With LAK on r²SCAN geometries, we obtain for an O atom (bonded to 3 Ga; 2.98 Å from the defect) at interstitial H (charge -1; as H on metal; nearest metals Ga at 1.6 Å, Ga at 2.6 Å, Ga at 2.7 Å, Ga at 2.8 Å and Zn at 2.9 Å) in amorphous Ga-Zn oxide (Ga:Zn = 5:1) (remark: such values missed their lab check; a learned potential made the glass; usually not the lowest form at this charge) a NQCC C_Q for ¹⁷O of 5.38 MHz.
With r²SCAN+rVV10, we obtain for the band of the antisymmetric N-H stretch of hydrogen-bonded NH2 bonded to Si (one mode per cell) at the reacting site after the step N-H* + RuCp2 → N-Ru(C5H5)* + CpH on NH$_2$/NH-terminated β-Si$_3$N$_4$(0001) (6.0 NH$_2$ nm⁻², 6.0 NH nm⁻²) (1.5 nm² per periodic cell) (remark: such values missed their lab check in r2SCAN+rVV10; the product may have lower forms; rough for a hydrogen-bonded group) an anharmonic wavenumber estimated from a Morse potential of 3405 cm-1.
With HISS, we obtain for a complex of Mg incorporated on the Ga sublattice and a Ga monovacancy in alpha-gallium nitride (total spin moment of 2 μB in the 0 charge state and 3 μB in the -1 charge state, with a metastable structure in the 0 charge state) (remark: may be a broken-symmetry spin state; the spin is unsure; such values missed their lab check) a structural relaxation energy of the q = 0 state from the atomic positions of the q = -1 state of 0.71 eV, an electron–phonon coupling strength (Huang–Rhys factor) in charge state 0, from the geometry of charge state -1 of 18, an effective phonon frequency ħΩ for charge state 0 in the 0/-1 configuration coordinate diagram of 36 meV, a structural relaxation energy of the q = -1 state from the atomic positions of the q = 0 state of 0.64 eV, an electron–phonon coupling strength (Huang–Rhys factor) in charge state -1, from the geometry of charge state 0 of 15 and an effective phonon frequency ħΩ for charge state -1 in the 0/-1 configuration coordinate diagram of 36 meV.
With optB88-vdW//rev-vdW-DF2, we obtain for SiHF$_3$* on Si-terminated ZrSi$_2$(021) (c < a < b) (remark: the same calculation in rev-vdW-DF2 missed its lab check on binding energies) an adsorption Gibbs free energy ΔG$_{ads}$(T, p) at T = 200 °C and p = 10 Pa, harmonic approximation of 0.82 eV, an adsorption Gibbs free energy ΔG$_{ads}$(T, p) at T = 300 °C and p = 10 Pa, harmonic approximation of 1.03 eV and an adsorption Gibbs free energy ΔG$_{ads}$(T, p) at T = 400 °C and p = 10 Pa, harmonic approximation of 1.24 eV.
Calculations on Ru(acac)3* ⟶ Ru(CH$_3$C(O)CHC(CH$_2$)O)(acac)2* + H* over Ru(10$\bar{1}$5) at a precoverage of 10.6 B nm⁻² (1.69 nm² cell, acac: acetylacetonate) with optB88-vdW//rev-vdW-DF2 (remark: the same calculation in rev-vdW-DF2 missed its lab check on clean surfaces' barriers; the surface itself rearranges; the program warned about an electronic state; the search may have missed a lower arrangement of the layer) yield an intrinsic activation energy of the surface step, from the adsorbed reactant of 0.48 eV.
With r²SCAN on HSE06 geometries, we obtain for N on O's site next to N on O's site in InGaZnO4 (space group P2/m) (Ga and Zn ordered in rows, charge -1, spin 1/2, on the O site with 2 Ga and 2 Zn at a mean 2.03 Å and the O site with 2 Ga and 2 Zn at a mean 2.03 Å, about C1 symmetry, nucleus: In with 6 O at 2.15 to 2.22 Å, 3.23 Å from the atom with the most spin) an indium-115 quadrupole coupling constant eQV_zz/h of 145 MHz and an atomic spin population (Voronoi partitioning) of -0.002 electrons.
With r²SCAN, we obtain for Pca2₁ HfO$_2$ with 6.25% In on cation sites, compensated by vacancies on 1.56% of O sites (polar-phase (111) in-plane lattice, ε$_∥$ = -2%, this phase in its lowest-energy epitaxial orientation, single quasirandom Hf$_{30}$In$_2$O$_{63}$ supercell) (remark: not checked against measurements) a calculated band gap E$_g$ (counting any defect levels) of 4.01 eV.
With DD-RSH-CAM, we obtain for Pd incorporated on the Ga sublattice in ordered Ga$_{0.75}$Al$_{0.25}$P (space group P$\bar{4}$3m) (ordered alloy) a maximum stable charge state of 1 e.